DFT results

When SmZn2Al2 (I4/mmm) is calculated with DFT (r2SCAN), the ε″ (interband, 3 eV) is 17 and the ε″ (interband, 5 eV) is 7.1.
We ran r2SCAN+rVV10 on TcOCl2 (Immm) and found that its principal EFG component V_zz at the Tc site is -18.5 ×10²¹ V/m², its EFG asymmetry (Tc) is 0.04, its absolute value of the nuclear quadrupole coupling constant of technetium is 57.6 MHz, its highest zero-field quadrupole resonance frequency of the Tc nuclei is 9.60 MHz, its principal EFG component V_zz at the Cl site is -16.5 ×10²¹ V/m² and its EFG asymmetry (Cl) is 0.14.